Computed values

Crystal	Space group	System	Method	Lowest optical-branch frequency at the BZ center (negative for an imaginary mode) [cm^-1]
Ni2PbPt	I-4m2	-	MACE-MPA-0 (machine-learned potential)	86.89
nitratine (NaNO3)	R-3c	-	DFT-PBEsol	65.64
HfTiO	P3m1	on the lattice of HfZrO	DFT-r2SCAN	103.7
Cr7Mn	I4/mmm	-	PET-OMat-S (machine-learned potential)	180.0
PtTi3	Pm-3n	+1% isotropic strain within the (111) plane	PET-OMAD-S (machine-learned potential)	119.4
BaSr5SSe3Te2	Cm	-	SevenNet-0 (machine-learned potential)	41.96
Cl4LiY	C2/m	-	r2SCAN+D3(BJ)	71.08
AsGeRu2Sr	I4mm	-	DFT-r2SCAN	116.9
GaRhRuZr	F-43m	[110]–[001] shear strain: +3.38%	DFT-PBEsol	169.4
As4Ga5P	Imm2	-	PET-OMat-S (machine-learned potential)	62.87
Ag2Au3Zn	P4/mmm	-	DFT-r2SCAN	41.76
BaPRb	P63/mmc	-	DFT-PBEsol	46.14
CdS5Zn4	R3m	-	PET-OMAD-S (machine-learned potential)	38.34
GeIr	P213	-	DFT-HSE06	97.96
tetragonal calcium tungstate	-	[110]–[001] shear strain: +3.38%	DFT-PBEsol	75.58
AgSn2Ti6	P-62m	-	MACE-MPA-0 (machine-learned potential)	67.39